Calculated properties

According to r²SCAN, monoclinic ZnP2O6 [Cc] has a strongest infrared line wavenumber of 901 cm^-1, an integrated IR intensity (strongest peak) of 997 km/mol, a total intensity of the IR-active modes of 6388 km/mol and a highest polar LO phonon frequency of 1343 cm^-1.
At the r²SCAN level, tetragonal CuBO2 [I-42d] shows a strongest infrared line wavenumber of 885 cm^-1, an integrated IR intensity (strongest peak) of 975 km/mol, a total intensity of the IR-active modes of 3686 km/mol and a highest polar LO phonon frequency of 1062 cm^-1.